Simulation summary

Ge3N8Si3 (space group R3, No. 146) was studied in SevenNet-l3i5 (machine-learned potential), where its lowest optical phonon at the zone centre (negative if imaginary) equals 162.8 cm⁻¹.
Within MACE-MPA-0 (machine-learned potential), Ge7Si (space group P-43m, No. 215) (ε_biax = +2% in the (110) plane) is found to have a lowest optical phonon at the zone centre (negative if imaginary) of 80.31 cm⁻¹.
Within PET-MAD-S 1.6 (machine-learned potential), AsCsI4 (space group Cmmm, No. 65) is found to have a lowest optical phonon at the zone centre (negative if imaginary) of -71.85 cm⁻¹.
Cd4S5Zn (space group Imm2, No. 44) was studied in PET-MAD-S 1.6 (machine-learned potential), where its lowest optical phonon at the zone centre (negative if imaginary) equals 40.18 cm⁻¹.